Computed values

When Ba₅Bi₂O₂ (P4/mmm, #123) is calculated with hybrid DFT (HSE06), the calculated bandgap is 0.71 eV.